Calculated properties

near-interfacial O_i defect in the a-HfO2/single-layer WS2 heterostructure, 0.3 Å into the monolayer WS2 from interface 1, bonded to 3 Hf at charge +1, bonded to 3 Hf at charge -2 by HSE06+D3(BJ) (remark: one site in one model; one charge is only metastable; the glass itself may hold the carrier; includes a wider rearrangement of the stack; the defect moves or rebonds away from this site; not converged with the cell's size; its depth differs with its charge; this method missed its lab check) → ε(+1/0) − E_VBM (monolayer WS2) -0.96 eV, depth of the (+1/0) trap level below the conduction band edge of monolayer WS2 3.03 eV, thermodynamic charge-state transition energy (+1/0) measured from the valence band top of amorphous HfO2 0.31 eV, trap depth below the conduction band of amorphous HfO2, +1/0 transition 5.25 eV